Calculated properties

Ca$_{2}$AuNi$_{3}$Ge$_{4}$ [P$\bar{4}$m2] | DFT (PBEsol) | DOS near E$_{F}$ (about ±0.4 eV): 0.516 states/eV per atom